Compound & Symmetry & Functional & Result \\
\hline
quadruple perovskite PrMn$_7$O$_{12}$ & C2/m, monoclinic & r²SCAN+U & mean net atomic charge of Pr from Bader analysis 2.24 e; mean net atomic charge of Mn from Bader analysis 1.81 e; mean net atomic charge of O from Bader analysis -1.24 e \\
Ta4PtSi & P4/mcc & r2SCAN & mean net atomic charge of Ta from Bader analysis 0.80 e; mean net atomic charge of Pt from Bader analysis -1.76 e; mean net atomic charge of Si from Bader analysis -1.42 e \\
Y2Zr4Ga3C3 & C2/c & r2SCAN & mean net atomic charge of Y from Bader analysis 1.70 e; mean net atomic charge of Zr from Bader analysis 1.64 e; mean net atomic charge of Ga from Bader analysis -1.16 e; mean net atomic charge of C from Bader analysis -2.16 e \\
tetragonal Na$_2$CaCoO$_4$ & I$\bar{4}$, tetragonal & r²SCAN+U & mean net atomic charge of Na from Bader analysis 0.87 e; mean net atomic charge of Ca from Bader analysis 1.58 e; mean net atomic charge of Co from Bader analysis 1.54 e; mean net atomic charge of O from Bader analysis -1.22 e \\